Q: What does a dielectric-dependent hybrid with spin–orbit coupling give for the junction between KNb0.5Sb0.5O3 and barium titanate, (001) orientation, at the in-plane lattice constant of SrTiO3 (remark: this method failed a lab check: barrier for electrons)?
A: The conduction band discontinuity ΔE_c (positive if higher in BaTiO3) is -0.961 eV.